According to PET-OMat-S (machine-learned potential), BAl4As3Sb2 (space group #160) has a formation enthalpy of 0.0 eV/atom.

According to DFT-PBEsol, Ba2CuSe3 (space group P-6) has a formation enthalpy of -1.0 eV/atom.

At the DFT (r2SCAN) level, HfSi2O6 (space group #5) (remark: doubtful: it includes the strain energy of another functional's geometry) shows a formation enthalpy of -3.2 eV/atom.

According to DFT-PBEsol, Sn2W (space group #180) (remark: doubtful: it includes the strain energy of another functional's geometry) has a formation enthalpy of 0.5 eV/atom.

According to PET-MAD-S 1.6 (machine-learned potential), AlMg14Sb (space group #187) has a formation enthalpy of 0.0 eV/atom.

At the vdW-DF level, ordered CoNiGe0.5Si1.5 (space group #6) shows a formation enthalpy of -0.3 eV/atom.

At the DFT-PBE level, In8PdAu (space group #21) shows a formation enthalpy of -0.2 eV/atom.

At the PBE+U level, Ni2LaLiF8 (space group #97) shows a formation enthalpy of -3.1 eV/atom.

At the PET-OMat-S (machine-learned potential) level, HfNiAl (space group P-62m) shows a formation enthalpy of -0.6 eV/atom.

At the MS2 level, AlIn2As3 (space group #119) shows a formation enthalpy of -0.3 eV/atom.

According to PBE+D3(BJ), ordered GaTe0.5Se0.5 (space group #187) has a formation enthalpy of -0.4 eV/atom.

According to DFT-PBE, ordered Hf0.25Zr0.5Ti0.25O2 (space group #115) has a formation enthalpy of -3.3 eV/atom.